crystal  space group  system  theory  density of states within about 0.2 eV of the Fermi energy [states/eV per atom]
hexagonal Ca₆Pd₂Ge  P6̄2m  (101̄0) surface, t_film = 20.1 Å  BEEF-vdW  0.771